Calculated properties

We ran PBE+D3(BJ) on hexagonal WMoO₂S₂ (space group P6̄m2) (at 6 GPa) and found that its DOS within ~0.2 eV of EF is 0.111 states/eV per atom.
When a 2D form of Ga₂SeTe₂ is calculated with AM05, the DOS within ~0.2 eV of EF is 0.393 states/eV per atom.
We ran DFT-LDA on C49 TiSi2 (space group Cmcm) (+1.5% uniaxial strain along [010], other dimensions held) and found that its DOS within ~0.2 eV of EF is 0.261 states/eV per atom.
When tetragonal RuFeAl₂ (space group P4/mmm) is calculated with DFT-LDA, the DOS within ~0.2 eV of EF is 0.992 states/eV per atom, the Fermi-surface average of vF is 3.488 10⁵ m/s, the spin polarization near the Fermi level is -38.39 % and the largest on-site spin moment is 0.731 μB.
When orthorhombic NbZr₃N₄ (space group Cmmm) (+4.5% shear strain between [001] and [100]) is calculated with LAK, the DOS within ~0.2 eV of EF is 0.390 states/eV per atom, the strain energy is 16.78 meV atom⁻¹ and the tangential stress is 9.844 GPa.
We ran GGA-PBE on TiMo3Al2C2 (space group P3m1) (remark: doubtful: the k-mesh, or the interpolation on it, may be too coarse) and found that its DOS within ~0.2 eV of EF is 0.373 states/eV per atom.
When orthorhombic AgCuO₄ (space group Amm2) is calculated with r²SCAN, the DOS within ~0.2 eV of EF is 0.671 states/eV per atom.
When rhombohedral Ni₃CuAl₄ (space group R3̄m) (-2% biaxial strain in the (0001) plane) is calculated with r²SCAN, the DOS within ~0.2 eV of EF is 0.319 states/eV per atom.
When Ni2B (space group I4/mcm) is calculated with TPSS, the DOS within ~0.2 eV of EF is 0.598 states/eV per atom.
When WC-type NbN (space group P-6m2) (at 5 GPa) is calculated with GGA-PBEsol, the DOS within ~0.2 eV of EF is 0.117 states/eV per atom.
We ran GGA-PBE on orthorhombic Ti₃Al₅ (space group Pmmm) (+3% biaxial strain in the (010) plane) and found that its DOS within ~0.2 eV of EF is 0.658 states/eV per atom.
When orthorhombic tetratantalum hafnium pentacarbide (space group Immm) (+1% uniaxial strain along [001]) is calculated with GGA-PBE, the DOS within ~0.2 eV of EF is 0.276 states/eV per atom, the strain energy is 1.543 meV atom⁻¹ and the uniaxial stress (tension positive) is 4.717 GPa.
When rhombohedral Hf₂Cr₃CN₄ (space group R3̄m) is calculated with GGA-PBEsol, the DOS within ~0.2 eV of EF is 0.529 states/eV per atom, the spin polarization near the Fermi level is 40.20 % and the largest on-site spin moment is 2.325 μB.
We ran GGA-PBEsol on PtPd2NiSi2 (space group P-4m2) (-1.5% biaxial strain in the (100) plane) and found that its DOS within ~0.2 eV of EF is 0.461 states/eV per atom, its strain energy is 5.562 meV atom⁻¹ and its ⟨σ∥⟩ (tension positive) is -4.411 GPa.
We ran PBE+D3(BJ) on monoclinic TaHfSe₄ (space group P2/m) and found that its DOS within ~0.2 eV of EF is 0.352 states/eV per atom.
We ran GGA-PBEsol on orthorhombic TiPdSi₂ (space group Pmc2₁) (+1% biaxial strain in the (100) plane, other dimensions held) and found that its DOS within ~0.2 eV of EF is 0.435 states/eV per atom, its strain energy is 2.384 meV atom⁻¹ and its ⟨σ∥⟩ (tension positive) is 3.064 GPa.
We ran r²SCAN on hexagonal RbAu₅ (space group P6/mmm) and found that its DOS within ~0.2 eV of EF is 0.214 states/eV per atom.
When hexagonal dinickel germanide (space group P6₃/mmc) (at 20 GPa) is calculated with GGA-PBEsol, the DOS within ~0.2 eV of EF is 0.546 states/eV per atom.
We ran GGA-PBE on FeMnCuNi (space group Pmmm) (on the lattice of FeMnPdNi) and found that its DOS within ~0.2 eV of EF is 1.074 states/eV per atom, its Fermi-surface average of vF is 2.764 10⁵ m/s, its spin polarization near the Fermi level is -69.15 % and its largest on-site spin moment is 3.460 μB.
When orthorhombic Pd₂Cu (space group Cmcm) (at 8 GPa) is calculated with GGA-PBEsol, the DOS within ~0.2 eV of EF is 0.902 states/eV per atom.
When monoclinic ZrWMo₂N₄ (space group P2/m) (-1% biaxial strain in the (010) plane) is calculated with GGA-PBE, the DOS within ~0.2 eV of EF is 0.453 states/eV per atom, the strain energy is 4.103 meV atom⁻¹ and the ⟨σ∥⟩ (tension positive) is -6.356 GPa.
When orthorhombic Fe₇Pd (space group Cmmm) (+1% uniaxial strain along [100]) is calculated with DFT-LDA, the DOS within ~0.2 eV of EF is 0.949 states/eV per atom, the spin polarization near the Fermi level is 2.60 % and the largest on-site spin moment is 2.703 μB.
We ran GGA-PBE on monoclinic PtNiRu₂ (space group C2/m) and found that its DOS within ~0.2 eV of EF is 1.414 states/eV per atom and its Fermi-surface average of vF is 3.085 10⁵ m/s.
When hexagonal tantalum phosphide (space group P6̄m2) is calculated with r²SCAN+rVV10, the DOS within ~0.2 eV of EF is 0.141 states/eV per atom.
We ran DFT-LDA on Ti2GaAl (space group Cmmm) (-0.75% biaxial strain in the (100) plane) and found that its DOS within ~0.2 eV of EF is 0.843 states/eV per atom and its Fermi-surface average of vF is 3.206 10⁵ m/s.
When monoclinic Sn₂CGe (space group Cm) is calculated with r²SCAN, the DOS within ~0.2 eV of EF is 0.057 states/eV per atom.
We ran GGA-PBEsol on orthorhombic Ni₂InSb (space group Pmn2₁) (-1.5% uniaxial strain along [001]) and found that its DOS within ~0.2 eV of EF is 0.415 states/eV per atom, its strain energy is 0.662 meV atom⁻¹ and its uniaxial stress (tension positive) is -0.676 GPa.
When hexagonal NbSiC₂ (space group P6₃mc) (on the lattice of TiSiC2) is calculated with r²SCAN, the DOS within ~0.2 eV of EF is 0.335 states/eV per atom.
We ran GGA-PBE on rhombohedral Ga₂PBi (space group R3m) and found that its DOS within ~0.2 eV of EF is 0.170 states/eV per atom and its Fermi-surface average of vF is 4.452 10⁵ m/s.
We ran revPBE+SOC on Mo₂AlC MAX phase (at 3 GPa) and found that its DOS within ~0.2 eV of EF is 0.502 states/eV per atom.
When fluorite-type cobalt disilicide (space group Fm3̄m) (-2% biaxial strain in the (001) plane) is calculated with GGA-PBEsol, the DOS within ~0.2 eV of EF is 0.342 states/eV per atom, the Fermi-surface average of vF is 7.413 10⁵ m/s, the strain energy is 7.284 meV atom⁻¹ and the ⟨σ∥⟩ (tension positive) is -4.629 GPa.
When tetragonal TiMoN (space group I4̄m2) (+1.6% biaxial strain in the (001) plane) is calculated with revPBE, the DOS within ~0.2 eV of EF is 0.570 states/eV per atom.